Calculated properties

indium tin oxide (In4Sn3O12) (No. 1) by DFT-r2SCAN (remark: signs depend on the cell's orientation) -> piezoelectric polarisation per unit strain, e11 0.20 C/m², piezoelectric polarisation per unit strain, e12 0.17 C/m², piezoelectric polarisation per unit strain, e13 0.18 C/m², piezoelectric polarisation per unit strain, e14 -0.09 C/m², piezoelectric polarisation per unit strain, e15 0.00 C/m², piezoelectric polarisation per unit strain, e16 0.01 C/m²
AgAlSeS (No. 24) by DFT-r2SCAN (remark: signs depend on the cell's orientation) -> piezoelectric polarisation per unit strain, e14 -0.28 C/m², piezoelectric polarisation per unit strain, e25 -0.41 C/m², piezoelectric polarisation per unit strain, e36 -0.13 C/m²